Crystal  Space group  Functional  Result
Cs2PbGeO4  Pmmn  r2SCAN meta-GGA  Cs 5p orbital occupancy per atom 5.9; occupied Cs 5p band centre relative to the VBM -7.19 eV; Pb 6s orbital occupancy per atom 1.7; occupied Pb 6s band centre relative to the VBM -5.86 eV; Pb 6p orbital occupancy per atom 1.1; occupied Pb 6p band centre relative to the VBM -3.03 eV
C17H15ClO3S  P-1  r2SCAN+rVV10  S 3p orbital occupancy per atom 1.7; occupied S 3p band centre relative to the VBM -7.40 eV; Cl 3p orbital occupancy per atom 5.1; occupied Cl 3p band centre relative to the VBM -3.19 eV
intermetallic Ba8Sr  Cmcm  r2SCAN meta-GGA  Ba 5p orbital occupancy per atom 6.0; DOS-weighted average of E − E_F over occupied Ba 5p states -14.75 eV
intermetallic Sc2Rh3Sn  P-3m1  r2SCAN meta-GGA  Sn 5p orbital occupancy per atom 2.9; DOS-weighted average of E − E_F over occupied Sn 5p states -4.06 eV
intermetallic Ti2Ta2In  I4/mmm  r2SCAN meta-GGA  Ti 3d orbital occupancy per atom 2.9; DOS-weighted average of E − E_F over occupied Ti 3d states -1.31 eV; Ta 5d orbital occupancy per atom 4.1; DOS-weighted average of E − E_F over occupied Ta 5d states -1.65 eV; In 5s orbital occupancy per atom 1.2; DOS-weighted average of E − E_F over occupied In 5s states -6.04 eV
Ba4PuN5  I4  r2SCAN meta-GGA  N 2p orbital occupancy per atom 4.1; occupied N 2p band centre relative to the VBM -1.83 eV
titanium lead oxide (Ti6Pb2O)  P-3m1  r2SCAN meta-GGA  O 2p orbital occupancy per atom 4.9; DOS-weighted average of E − E_F over occupied O 2p states -7.55 eV
lanthanum copper silver arsenide (La2Cu3AgAs4)  P-4m2  r2SCAN meta-GGA  La 5d orbital occupancy per atom 2.1; La 4f orbital occupancy per atom 0.2; DOS-weighted average of E − E_F over occupied La 4f states -2.06 eV; Cu 3d orbital occupancy per atom 9.7; DOS-weighted average of E − E_F over occupied Cu 3d states -3.67 eV; Ag 4d orbital occupancy per atom 9.7
intermetallic WFe2Ir  I-4m2  r2SCAN meta-GGA  W 5d orbital occupancy per atom 5.0; DOS-weighted average of E − E_F over occupied W 5d states -3.32 eV; Fe 3d orbital occupancy per atom 6.7; DOS-weighted average of E − E_F over occupied Fe 3d states -2.75 eV; Ir 5d orbital occupancy per atom 7.9; DOS-weighted average of E − E_F over occupied Ir 5d states -3.72 eV
intermetallic NiCuZnGa  P4mm  r2SCAN meta-GGA  Ni 3d orbital occupancy per atom 9.0; DOS-weighted average of E − E_F over occupied Ni 3d states -1.98 eV; Cu 3d orbital occupancy per atom 9.8; DOS-weighted average of E − E_F over occupied Cu 3d states -3.69 eV; Zn 3d orbital occupancy per atom 10; DOS-weighted average of E − E_F over occupied Zn 3d states -7.68 eV
LaCeGe4  I-4m2  r2SCAN meta-GGA  Ce 4f orbital occupancy per atom 1.2; DOS-weighted average of E − E_F over occupied Ce 4f states -0.62 eV; Ge 4s orbital occupancy per atom 1.4; DOS-weighted average of E − E_F over occupied Ge 4s states -8.70 eV; Ge 4p orbital occupancy per atom 2.7; DOS-weighted average of E − E_F over occupied Ge 4p states -3.41 eV
lanthanum copper silicide (LaCuSi)  Immm  r2SCAN meta-GGA  La 5d orbital occupancy per atom 2.2; DOS-weighted average of E − E_F over occupied La 5d states -2.27 eV; La 4f orbital occupancy per atom 0.2; DOS-weighted average of E − E_F over occupied La 4f states -1.69 eV; Cu 3d orbital occupancy per atom 9.7; DOS-weighted average of E − E_F over occupied Cu 3d states -3.20 eV
titanium gallium telluride (Ti5Ga2Te2)  Cmce  r2SCAN meta-GGA  Ti 3d orbital occupancy per atom 3.0; DOS-weighted average of E − E_F over occupied Ti 3d states -1.64 eV; Ga 4s orbital occupancy per atom 1.2; DOS-weighted average of E − E_F over occupied Ga 4s states -7.01 eV; Ga 4p orbital occupancy per atom 2.6; DOS-weighted average of E − E_F over occupied Ga 4p states -2.69 eV
intermetallic LiThPt  P4/nmm  r2SCAN meta-GGA  Th 6d orbital occupancy per atom 2.9; DOS-weighted average of E − E_F over occupied Th 6d states -2.82 eV; Th 5f orbital occupancy per atom 0.6; DOS-weighted average of E − E_F over occupied Th 5f states -2.47 eV; Pt 5d orbital occupancy per atom 8.8; DOS-weighted average of E − E_F over occupied Pt 5d states -4.15 eV
intermetallic Ba6PdPt2Au  R3  r2SCAN meta-GGA  Au 5d orbital occupancy per atom 9.9; DOS-weighted average of E − E_F over occupied Au 5d states -4.66 eV
potassium rhenium oxide (K5ReO6)  C2/m  r2SCAN meta-GGA  K 3p orbital occupancy per atom 6.0; occupied K 3p band centre relative to the VBM -12.28 eV; Re 5d orbital occupancy per atom 3.8; occupied Re 5d band centre relative to the VBM -4.21 eV; O 2p orbital occupancy per atom 5.0; occupied O 2p band centre relative to the VBM -1.57 eV
NbAsO4  Pnna  r2SCAN meta-GGA  Nb 4d orbital occupancy per atom 2.5; occupied Nb 4d band centre relative to the VBM -3.79 eV; As 4s orbital occupancy per atom 1.5; occupied As 4s band centre relative to the VBM -7.22 eV; As 4p orbital occupancy per atom 1.6; occupied As 4p band centre relative to the VBM -4.08 eV
intermetallic Ca3PdSn3Bi2  P-62m  r2SCAN+rVV10  Bi 6s orbital occupancy per atom 1.8; DOS-weighted average of E − E_F over occupied Bi 6s states -11.19 eV; Bi 6p orbital occupancy per atom 4.1; DOS-weighted average of E − E_F over occupied Bi 6p states -2.68 eV
CaHg2TeO6  R-3  r2SCAN meta-GGA  O 2p orbital occupancy per atom 5.1; occupied O 2p band centre relative to the VBM -2.38 eV
C32H32N6O2  P-1  r2SCAN+rVV10  C 2p orbital occupancy per atom 2.8; occupied C 2p band centre relative to the VBM -5.70 eV; H 1s orbital occupancy per atom 0.7; occupied H 1s band centre relative to the VBM -6.46 eV; O 2p orbital occupancy per atom 4.7; occupied O 2p band centre relative to the VBM -4.95 eV
PbFeGe3O7(OH)2·H2O  P21/m  r2SCAN+U  H 1s orbital occupancy per atom 0.3; occupied H 1s band centre relative to the VBM -8.21 eV
C4H12Cl9NW3  P-3m1  r2SCAN+rVV10  C 2p orbital occupancy per atom 3.1; occupied C 2p band centre relative to the VBM -6.32 eV; Cl 3p orbital occupancy per atom 5.3; occupied Cl 3p band centre relative to the VBM -4.20 eV
La5As4Br  I4/m  r2SCAN+rVV10  La 5d orbital occupancy per atom 2.0; DOS-weighted average of E − E_F over occupied La 5d states -2.88 eV; La 4f orbital occupancy per atom 0.2; DOS-weighted average of E − E_F over occupied La 4f states -2.11 eV; As 4s orbital occupancy per atom 1.5; DOS-weighted average of E − E_F over occupied As 4s states -10.50 eV
strontium yttrium zinc silicide (Sr2YZn4Si4)  Immm  r2SCAN meta-GGA  Y 4d orbital occupancy per atom 2.3; DOS-weighted average of E − E_F over occupied Y 4d states -2.16 eV; Zn 3d orbital occupancy per atom 9.9; DOS-weighted average of E − E_F over occupied Zn 3d states -7.75 eV; Si 3p orbital occupancy per atom 3.8; DOS-weighted average of E − E_F over occupied Si 3p states -2.89 eV
ordered Ti3Ga0.25Al0.75  Pmmm  r2SCAN meta-GGA  Al 3p orbital occupancy per atom 2.7; DOS-weighted average of E − E_F over occupied Al 3p states -2.32 eV
Y5RuPd2  Pbam  r2SCAN meta-GGA  Y 4d orbital occupancy per atom 1.9; DOS-weighted average of E − E_F over occupied Y 4d states -1.92 eV; Ru 4d orbital occupancy per atom 7.6; DOS-weighted average of E − E_F over occupied Ru 4d states -2.14 eV; Pd 4d orbital occupancy per atom 9.3; DOS-weighted average of E − E_F over occupied Pd 4d states -3.41 eV
C14H26CoO6  P-1  r2SCAN+rVV10  Co 3d orbital occupancy per atom 7.2; occupied Co 3d band centre relative to the VBM -1.92 eV; H 1s orbital occupancy per atom 0.6; occupied H 1s band centre relative to the VBM -6.33 eV; C 2p orbital occupancy per atom 2.8; occupied C 2p band centre relative to the VBM -6.25 eV
Ba2Au2In  Cmmm  r2SCAN meta-GGA  In 5p orbital occupancy per atom 2.6; DOS-weighted average of E − E_F over occupied In 5p states -1.39 eV
intermetallic CaIrIn  P-62m  r2SCAN meta-GGA  Ir 5d orbital occupancy per atom 8.5; DOS-weighted average of E − E_F over occupied Ir 5d states -1.90 eV; In 5s orbital occupancy per atom 1.3; DOS-weighted average of E − E_F over occupied In 5s states -5.86 eV; In 5p orbital occupancy per atom 2.2; DOS-weighted average of E − E_F over occupied In 5p states -2.97 eV
Ni4Rh5  I4/mmm  r2SCAN meta-GGA  Ni 3d orbital occupancy per atom 8.7; DOS-weighted average of E − E_F over occupied Ni 3d states -2.11 eV; Rh 4d orbital occupancy per atom 8.2; DOS-weighted average of E − E_F over occupied Rh 4d states -3.01 eV
CeP5O14  Pmna  r2SCAN+U  Ce 5d orbital occupancy per atom 1.0; occupied Ce 5d band centre relative to the VBM -6.41 eV; Ce 4f orbital occupancy per atom 1.1; occupied Ce 4f band centre relative to the VBM -0.20 eV; P 3p orbital occupancy per atom 0.9; occupied P 3p band centre relative to the VBM -7.91 eV
TbAg3(CN)6·3H2O  P63/mcm  r2SCAN+rVV10  O 2p orbital occupancy per atom 5.0; occupied O 2p band centre relative to the VBM -5.10 eV; N 2p orbital occupancy per atom 3.6; occupied N 2p band centre relative to the VBM -3.72 eV; H 1s orbital occupancy per atom 0.4; occupied H 1s band centre relative to the VBM -8.07 eV